monoclinic NaLu2RuO6 in #14 by DFT (r2SCAN) → net spin moment 0.00 Bohr magnetons per atom
orthorhombic Ir3O7 in #71 by DFT (r2SCAN) (remark: the magnetic order is undecided) → net spin moment 0.09 Bohr magnetons per atom
Ba2NiH5 in Pmn21 by DFT (r2SCAN) → net spin moment 0.00 Bohr magnetons per atom
monoclinic CsSbSe2 in #14 by r2SCAN+rVV10 → net spin moment 0.00 Bohr magnetons per atom
tetragonal Cs2HgSnPo4 in #121 by r2SCAN+rVV10 → net spin moment 0.00 Bohr magnetons per atom
LaY2GaO6 in P21 by DFT (r2SCAN) → net spin moment 0.00 Bohr magnetons per atom
monoclinic BaB2OF6 in #5 by DFT (PBE) → net spin moment 0.00 Bohr magnetons per atom
triclinic La2O2(OH)F in #1 by r2SCAN+rVV10 → net spin moment 0.00 Bohr magnetons per atom
AgP2 in P21/c by DFT (r2SCAN) → net spin moment 0.00 Bohr magnetons per atom
U7B2C7 in Cmmm by DFT (r2SCAN) (remark: the magnetic order is undecided) → net spin moment 0.00 Bohr magnetons per atom
AgNbO3 in R3c by DFT (r2SCAN) → net spin moment 0.00 Bohr magnetons per atom
monoclinic NaMnGe2O6 in #15 by r2SCAN+U+rVV10 → net spin moment 0.40 Bohr magnetons per atom